wurtzite aluminum nitride (P6<sub>3</sub>mc, No. 186), Hf<sub>Al</sub>–Zr<sub>Al</sub> complex, charge 0, spin 1, about Cs symmetry, nucleus: Al with 4 N at 1.82 to 1.90 Å, 3.22 Å from the atom with the most spin, mean of 2 alike | DD-PBE0 on HSE06 geometries (remark: the ground state is unsure) | quadrupole coupling eQVzz/h of ²⁷Al: 2.97 MHz | net spin on the atom (in its Voronoi cell): 0.015 electrons